DFT results

According to VASP (PBE), an equimolar mixed monolayer of CN, F and N chemisorbed on C-terminated 3C-SiC(111) strained by −0.5% has a grafting energy of 0.310 eV per site.
At the PET-MAD, harmonic (on a structure that the potential relaxed and DFT didn't) level, BaPtIn (No. 129) shows a lowest optical phonon at Γ (negative if imaginary) by a learned potential of 62 cm⁻¹, a highest phonon at Γ without the LO shift by a learned potential of 153 cm⁻¹, a lowest phonon among the waves that double the cell (negative if imaginary) by a learned potential of 26 cm⁻¹, a most imaginary phonon (negative, or 0 if there is none) by a learned potential of 0 cm⁻¹, a top of the phonon spectrum by a learned potential of 161 cm⁻¹ and a mean phonon frequency by a learned potential of 91 cm⁻¹.
According to GGA-PBEsol, InAs on AlGa3Sb4 at −1% strain, cation first has a size of the barrier's strain of 0.406 %.
At the r2SCAN meta-GGA level, RbMgH3 (Pm-3m) shows a volume of 13.8 Å³ per atom.
According to HSE06 hybrid DFT, Rb5TeCl3 (No. 63) has a calculated band gap of 2.42 eV.
At the r2SCAN meta-GGA level, Ni11Bi3As10 (R-3m) shows a formation energy of -0.23 eV per atom.
According to r2SCAN meta-GGA, Ir5In2Ga4 (No. 139) has a net magnetic moment of 0.00 μB per atom.
At the r2SCAN+rVV10 level, a (10-11)-oriented NiAs-type ScTe surface shows a work function of 2.67 eV.